[DFT-HSE06] tetragonal P42/nmc Hf0.5Zr0.5O2 with Co substituting 9.38% of the cation sites and charge-compensating vacancies on 4.69% of the O sites, stress-free, one quasi-random Zr15Hf14Co3O61 cell (remark: not checked against measurements; the tetragonal cell is distorted, and is tetragonal only on average): mean optical permittivity = 4.48
[DFT-PBEsol] Ga,Sc-codoped m-ZrO2 (P21/c), 3.12% Ga and 3.12% Sc per cation site, compensating V_O on 1.56% of O sites, stress-free, one quasi-random Zr30GaScO63 cell (remark: not checked against measurements): mean optical permittivity = 5.25
[DFT-PBEsol] tetragonal (P42/nmc) HfO2 with W on 6.25% of the cation sites and compensating vacancies on 3.12% of the cation sites, stress-free, one quasi-random Hf29W2O64 cell (remark: not checked against measurements; the tetragonal cell is distorted, and is tetragonal only on average; the cell is held, and may deform if free): mean optical permittivity = 5.18
[DFT-HSE06] (Ga, Nb)-codoped t-Hf0.5Zr0.5O2 (P42/nmc) with dopants on 12.5% and 12.5% of cation sites, respectively, stress-free, one quasi-random Hf12Zr12Ga4Nb4O64 cell (remark: not checked against measurements; the tetragonal cell is distorted, and is tetragonal only on average): mean optical permittivity = 4.58
[DFT-HSE06] monoclinic ZrO2, space group P21/c, doped with praseodymium (6.25% of cation sites) and containing 1.56% compensating oxygen vacancies, stress-free, one quasi-random Zr30Pr2O63 cell (remark: not checked against measurements): mean optical permittivity = 4.47
[DFT-HSE06] (Gd, Ta)-codoped t-Hf0.5Zr0.5O2 (P42/nmc) with dopants on 3.12% and 3.12% of cation sites, respectively, stress-free, one quasi-random Hf15Zr15GdTaO64 cell (remark: not checked against measurements; the cell is held, and may deform if free): mean optical permittivity = 4.59
[DFT-r2SCAN] tetragonal P42/nmc Hf0.5Zr0.5O2 with Sr substituting 9.38% of the cation sites and charge-compensating vacancies on 4.69% of the O sites, stress-free, one quasi-random Zr15Hf14Sr3O61 cell (remark: not checked against measurements; the tetragonal cell is distorted, and is tetragonal only on average; the cell is held, and may deform if free; nearer to cubic than to tetragonal): mean optical permittivity = 4.73
[DFT-r2SCAN] tetragonal (P42/nmc) Hf0.5Zr0.5O2 with Ca on 3.12% of the cation sites and compensating vacancies on 1.56% of the O sites, clamped to the polar phase's (111) plane at -3% biaxial strain, in its own lowest orientation, one quasi-random Zr16Hf15CaO63 cell (remark: not checked against measurements; the tetragonal cell is distorted, and is tetragonal only on average): mean optical permittivity = 4.68
[DFT-HSE06] La,Al-codoped m-HfO2 (P21/c), 3.12% La and 3.12% Al per cation site, compensating V_O on 1.56% of O sites, stress-free, one quasi-random Hf30LaAlO63 cell (remark: not checked against measurements): mean optical permittivity = 4.23
[DFT-r2SCAN] tetragonal P42/nmc HfO2 with Sm substituting 18.8% of the cation sites and charge-compensating vacancies on 4.69% of the O sites, stress-free, one quasi-random Hf26Sm6O61 cell (remark: not checked against measurements; the tetragonal cell is distorted, and is tetragonal only on average; the cell is held, and may deform if free; nearer to cubic than to tetragonal): mean optical permittivity = 4.61
[DFT-PBEsol] Ce-alloyed polar Pca2₁ ZrO2 with Ce on 25% of cation sites, stress-free, one quasi-random Zr24Ce8O64 cell (remark: not checked against measurements; the polar phase is strongly distorted): mean optical permittivity = 6.11
[DFT-PBEsol] Sc/Nb co-substituted ZrO2 (monoclinic, P21/c) with cation fractions of 3.12% and 3.12%, respectively, stress-free, one quasi-random Zr30ScNbO64 cell (remark: not checked against measurements): mean optical permittivity = 5.35
[DFT-PBEsol] La- and Nb-codoped o-HfO2 (Pca2₁), La at 12.5% and Nb at 12.5% of the cation sublattice, stress-free, one quasi-random Hf24La4Nb4O64 cell (remark: not checked against measurements): mean optical permittivity = 5.38
[DFT (LDA)] Si-substituted ZrO2 (monoclinic, P21/c) with a Si cation fraction of 12.5%, stress-free, one quasi-random Zr28Si4O64 cell (remark: not checked against measurements; a more distorted form of the stress-free monoclinic phase is lower): mean optical permittivity = 5.12
[r²SCAN+rVV10] tetragonal P42/nmc ZrO2 with Sr substituting 3.12% of the cation sites and charge-compensating vacancies on 1.56% of the O sites, clamped to the polar phase's (111) plane at 0% biaxial strain, in its own lowest orientation, one quasi-random Zr31SrO63 cell (remark: not checked against measurements): mean optical permittivity = 5.03
[DFT-HSE06] tetragonal P42/nmc HfO2 with Ca substituting 3.12% of the cation sites and charge-compensating vacancies on 1.56% of the O sites, stress-free, one quasi-random Hf31CaO63 cell (remark: not checked against measurements; the tetragonal cell is distorted, and is tetragonal only on average): mean optical permittivity = 4.36
[DFT-PBEsol] polar orthorhombic (Pca21) ZrO2 with In on 12.5% of the cation sites and Ta on 12.5% of the cation sites, stress-free, one quasi-random Zr24In4Ta4O64 cell (remark: not checked against measurements): mean optical permittivity = 5.55
[DFT-PBEsol] (Lu, Ta)-codoped t-HfO2 (P42/nmc) with dopants on 6.25% and 6.25% of cation sites, respectively, stress-free, one quasi-random Hf28Lu2Ta2O64 cell (remark: not checked against measurements; the tetragonal cell is distorted, and is tetragonal only on average): mean optical permittivity = 5.18
[DFT-HSE06] tetragonal (P42/nmc) Hf0.5Zr0.5O2 with Ge on 6.25% of the cation sites and uncompensated vacancies on 3.12% of the O sites, stress-free, one quasi-random Hf15Zr15Ge2O62 cell (remark: not checked against measurements; the tetragonal cell is distorted, and is tetragonal only on average; the cell is held, and may deform if free): mean optical permittivity = 4.63
[DFT (LDA)] (Y, Ta)-codoped t-Hf0.5Zr0.5O2 (P42/nmc) with dopants on 6.25% and 6.25% of cation sites, respectively, clamped to the polar phase's (001) plane at -2% biaxial strain, in its own lowest orientation, one quasi-random Hf14Zr14Y2Ta2O64 cell (remark: not checked against measurements): mean optical permittivity = 5.40
[DFT (LDA)] tetragonal (P42/nmc) HfO2 with Co on 6.25% of the cation sites and compensating vacancies on 3.12% of the O sites, stress-free, one quasi-random Hf30Co2O62 cell (remark: not checked against measurements; the tetragonal cell is distorted, and is tetragonal only on average; the gap is narrow, which makes responses unsure): mean optical permittivity = 5.24
[r²SCAN+rVV10] tetragonal (P42/nmc) Hf0.5Zr0.5O2 with Mn on 6.25% of the cation sites and compensating vacancies on 3.12% of the O sites, stress-free, one quasi-random Hf15Zr15Mn2O62 cell (remark: not checked against measurements): mean optical permittivity = 4.89
[DFT-PBEsol] monoclinic Hf0.5Zr0.5O2, space group P21/c, doped with yttrium (12.5% of cation sites) and containing 3.12% compensating oxygen vacancies, stress-free, one quasi-random Hf14Zr14Y4O62 cell (remark: not checked against measurements): mean optical permittivity = 4.96
[DFT-HSE06] t-Hf0.5Zr0.5O2 (space group P42/nmc) with uncompensated vacancies on 4.69% of the O sublattice, stress-free, one quasi-random Hf16Zr16O61 cell (remark: not checked against measurements): mean optical permittivity = 5.20
[DFT (LDA)] t-Hf0.5Zr0.5O2 (space group P42/nmc) with uncompensated vacancies on 1.56% of the O sublattice, clamped to the polar phase's (111) plane at +2% biaxial strain, in its own lowest orientation, one quasi-random Hf16Zr16O63 cell (remark: not checked against measurements; the tetragonal cell is distorted, and is tetragonal only on average): mean optical permittivity = 5.55
[DFT-PBEsol] monoclinic HfO2, space group P21/c, doped with thulium (12.5% of cation sites) and containing 3.12% compensating oxygen vacancies, stress-free, one quasi-random Hf28Tm4O62 cell (remark: not checked against measurements): mean optical permittivity = 4.81
[DFT-HSE06] monoclinic HfO2, space group P21/c, doped with lutetium (6.25% of cation sites) and containing 1.56% compensating oxygen vacancies, stress-free, one quasi-random Hf30Lu2O63 cell (remark: not checked against measurements): mean optical permittivity = 4.21
[DFT-HSE06] polar orthorhombic (Pca21) ZrO2 with La on 6.25% of the cation sites and compensating vacancies on 1.56% of the O sites, with the dopants filling adjacent cation planes in turn, normal to the polar phase's c axis, stress-free, Zr30La2O63 cell (remark: not checked against measurements): mean optical permittivity = 4.64
[DFT-r2SCAN] polar orthorhombic (Pca21) ZrO2 with Ge on 3.12% of the cation sites, stress-free, one quasi-random Zr31GeO64 cell (remark: not checked against measurements): mean optical permittivity = 5.01
[DFT-r2SCAN] tetragonal P42/nmc Hf0.5Zr0.5O2 with Ca substituting 6.25% of the cation sites and charge-compensating vacancies on 3.12% of the O sites, clamped to the polar phase's (001) plane at -2% biaxial strain, in its own lowest orientation, one quasi-random Hf15Zr15Ca2O62 cell (remark: not checked against measurements; the tetragonal cell is distorted, and is tetragonal only on average): mean optical permittivity = 4.77
[DFT (LDA)] tetragonal P42/nmc HfO2 with Gd substituting 6.25% of the cation sites and charge-compensating vacancies on 1.56% of the O sites, clamped to the polar phase's (001) plane at +1% biaxial strain, in its own lowest orientation, one quasi-random Hf30Gd2O63 cell (remark: not checked against measurements; the tetragonal cell is distorted, and is tetragonal only on average): mean optical permittivity = 4.88
[DFT-HSE06] P42/nmc HfO2 with 75 cation% Zr layered plane by plane into adjacent cation planes normal to the polar phase's c-axis, stress-free, Zr24Hf8O64 cell (remark: not checked against measurements): mean optical permittivity = 4.67